- URh₂As₂ [P4/nmm, No. 129]: r²SCAN atomic volume 18.0 Å³ per atom
- YAsTe [P4/nmm]: r²SCAN+rVV10 atomic volume 25.0 Å³ per atom